According to HSE06, a (10$\bar{1}$0)-oriented BaIrRh$_2$In$_4$ surface (space group R$\bar{3}$m) (6.5 Å slab) (remark: doubtful: it includes the strain energy of another functional's geometry) has a γ$_{surf}$ of 1.17 J/m².

At the rev-vdW-DF2 level, Ba$_3$Sc$_4$O$_9$ (space group R$\bar{3}$m) (remark: doubtful: it includes the strain energy of another functional's geometry) shows an E$_{form}$ of -3.49 eV per atom.

At the rev-vdW-DF2 level, Ag$_2$Se$_3$STa$_2$O$_{14}$ (space group Pm) shows a cell volume per atom of 13.9 Å^3/atom.

According to optB88-vdW, CaSn$_2$S$_3$ (space group I4/mmm) has a Debye temperature (elastic) of 318.8 K.